Calculated properties

[rVV10] BiSb2GaTe6 (P1, no. 1), substitutional As on the Te site (site 2 of 6), 1 of 18 replaced (remark: doubtful: the cells may differ in a second way, such as a distortion that only some of them made, so their differences needn't come from the stated change): substitutional energy = 0.4 eV
[PBEsol] InGaF6 (P-31c, no. 163), neutral H at an interstitial site, periodic cell with 48 atoms: calculated maximum gap around the Fermi energy = 4.202 eV, calculated E_LUMO − E_HOMO = 0.000 eV
[r2SCAN+D3(BJ)] CaAg8Zn4 (C2/m), neutral Zn vacancy, 26-atom cell, from the pure elements: formation energy = 1.0 eV
[HSE06] Ta5As2P3 (P-6m2, no. 187), substitutional Sb on the P site (site 2 of 2), 1 of 9 replaced (remark: doubtful: it includes the strain energy of another functional's geometry): substitutional energy = 2.9 eV
[optPBE-vdW] Ca2MgPt7P3 (I-4m2, no. 119): mean density of states in a window of roughly ±0.4 eV centred on E_F = 0.338 states/eV per atom
[r²SCAN] PdAgCu4Sn2 (Pm, no. 6), neutral Sn monovacancy (site 2 of 2), 32-atom supercell, elemental reference states: formation energy = 1.7 eV
[MACE-MPA-0 (machine-learned potential)] Tl2PtCl5Br (I4mm, no. 107), (1 0 0)-oriented surface, film 10.4 angstroms in thickness: specific surface energy = 0.1 J/m²
[PET-MAD-S 1.6 (machine-learned potential)] Y6RhZn (C2/m, no. 12), substitutional Ag on the Zn site, 1 of 4 replaced: substitutional energy = 0.2 eV
[r2SCAN+rVV10] NiCu2Sn4 (C2/m): mean density of states in a window of roughly ±0.2 eV centred on E_F = 0.316 states/eV per atom
[evGW0@PBEsol] α-PbO2-type GeO2 (Pbcn, no. 60), substitutional Se on the O site, 1 of 16 replaced: calculated maximum gap around the Fermi energy = 1.946 eV, calculated E_LUMO − E_HOMO = 1.946 eV [experimental value: undoped GeO2 (rutile, P42/mnm): band gap 4.68 eV]
[optB88-vdW] SiO2 (Ama2), S substituting for O (site 1 of 3), 1 in 32 (remark: doubtful: it includes the strain energy of another functional's geometry): substitutional energy = 3.4 eV
[SevenNet-0 (machine-learned potential)] Sc2PdZn6 (C2/m, no. 12) (remark: doubtful: it relaxed to a cell whose proportions differ from the given one's by over 8%): atomic volume = 17 Å³ per atom